Calculated properties

With r2SCAN+rVV10, we obtain for the etch step (*Ge)(*GeH)2Ge(CH3) + HF(g) → (*Ge)(*GeH)GeF(CH3) + *GeH2 (HF breaking the Ge-Ge chain bond) on (110)-oriented germanium in which every top surface atom carries one H atom (1.36 nm² cell) (remark: its k-points omit Γ, so the gap may be too wide) an E_HOMO − E_vac of the slab before reaction of -4.87 eV and an energy of the lowest unoccupied state of the initial slab, referenced to vacuum of -2.74 eV.
With HSE06, we obtain for Be on Ga's site next to Sn on Ga's site in beta-Ga2O3 [C2/m] (charge +1, spin 1/2, on the Ga site with 4 O at a mean 1.84 Å and the Ga site with 6 O at a mean 2.00 Å, about Cs symmetry, nucleus: Sn with 6 O at 2.02 to 2.09 Å, part of the defect, 3.58 Å from the atom with the most spin) (remark: the isotropic part lacks core polarization) an isotropic ¹¹⁹Sn hyperfine coupling constant A_iso of 0.35 MHz and an anisotropic part (A∥ − a)/2 of the ¹¹⁹Sn hyperfine interaction of -0.58 MHz.
With DLPNO-CCSD(T)/CBS//B3LYP-D4 plus ωB97M-V/SMD solvation, we obtain for Si(OSiH₃)(OH)₂–OH + H2O (aqueous Si–O cleavage, SiO₂ cluster model) (3 further explicit waters, in pure water, an alternative to the lowest path found, associative path) (remark: this method missed its lab check) a Gibbs free energy of activation ΔG‡ at 25 °C for the greatest climb from the reactants or any previously reached minimum of 96.2 kJ mol⁻¹.
Calculations on N on Si's site near the interface of SiO2 on the polar faces of 4H-SiC (0.6 Å into the 4H-SiC from interface 2, the C face, (000-1), of 4H-SiC against SiO2, at a site bonded to 4 C) with HISS (remark: one site in one model; shallow levels aren't counted; includes a wider rearrangement of the stack) yield an equilibrium defect charge at E_F − E_V = 0, referenced to the 4H-SiC valence band of 1 e and a q(E_F = E_C), 4H-SiC of -1 e.